| crystal | symmetry | case | theory | remark | displacement d_max of the most displaced host atom [angstrom] |
|---|---|---|---|---|---|
| Nb2SSe3 | P-6m2 | neutral H interstitial, 36-atom cell | PBE+D3(BJ) | - | 0.048 |
| ordered AlSe0.25S0.75 | P3m1 | neutral Se self-interstitial (Se_i), 32-atom cell | PBE+D3(BJ) | - | 0.889 |
| Y2InN3 | I4/mmm | neutral In self-interstitial (In_i), 30-atom cell | GGA-PBEsol | - | 1.160 |
| Sc2CO | P-6m2 | neutral Cu interstitial (Cu_i), 32-atom cell | GGA-PBE | - | 0.165 |
| NaPSe2 | C2/m | neutral P-on-Se antisite defect (P_Se) (4-fold site), 32-atom cell | r2SCAN meta-GGA | - | 0.236 |
| aluminum(III) oxide | R-3 | neutral H interstitial (H_i), 40-atom cell | DFT-LDA | - | 0.347 |
| ordered Sn0.1Si0.4Ge0.5 | I-4 | neutral H interstitial (H_i), 40-atom cell | GGA-PBEsol | - | 0.503 |
| Ge7C | C2/m | neutral C self-interstitial (C_i), 32-atom cell | GGA-PBEsol | - | 0.703 |
| Ta2NbN3 | P-62c | neutral O interstitial (O_i), 36-atom cell | GGA-PBEsol | - | 0.074 |
| ordered Sn0.5Ge0.5S0.5Se1.5 | P3m1 | neutral Ge self-interstitial (Ge_i), 24-atom cell | PBE+D3(BJ) | - | 0.305 |
| GeSi2O6 | C2 | neutral Li interstitial (Li_i), 36-atom cell | GGA-PBEsol | - | 0.530 |
| ordered Mg0.5Zn0.5Se | R-3m | neutral Se self-interstitial (Se_i), 28-atom cell | r2SCAN meta-GGA | - | 1.079 |
| LaYNb2O8 | C2 | neutral La self-interstitial (La_i), 24-atom cell | GGA-PBEsol | - | 0.400 |
| ordered Hf0.5Zr0.5O2 | P21/m | neutral H interstitial (H_i), 24-atom cell | GGA-PBEsol | - | 0.502 |
| ordered In0.5Ga0.5AlO3 | R3 | neutral Ga self-interstitial (Ga_i), 40-atom cell | GGA-PBE | - | 0.430 |
| Na3ClI2 | P-3m1 | neutral Na self-interstitial (Na_i), 24-atom cell | GGA-PBE | - | 0.457 |
| VSnSe4 | P2/m | neutral Cu interstitial (Cu_i), 24-atom cell | PBE+D3(BJ) | - | 0.460 |
| In2AlP2Sb | I4mm | neutral H interstitial, 30-atom cell | GGA-PBE | - | 1.850 |
| PbSi5C6 | P3m1 | neutral O interstitial (O_i), 36-atom cell | GGA-PBE | - | 0.777 |
| zirconium(IV) telluride | P-3m1 | neutral Cu interstitial (Cu_i), 27-atom cell | PBE+D3(BJ) | - | 0.087 |
| Si3C | P3m1 | neutral C interstitial, 36-atom cell | GGA-PBEsol | doubtful: a reported test of magnetic order or of stability may not show what is said of it | 1.094 |
| alpha-titanium | - | neutral H interstitial (H_i), under +2.4% of biaxial strain in the (0001) plane, 36-atom cell | GGA-PBE | - | 0.048 |
| Hf3Ge2 | P4/mbm | neutral Hf self-interstitial (Hf_i), 40-atom cell | r2SCAN meta-GGA | - | 0.740 |
| rucklidgeite (PbBi2Te4) | R-3m | neutral Cu interstitial (Cu_i), 28-atom cell | rev-vdW-DF2 | - | 0.335 |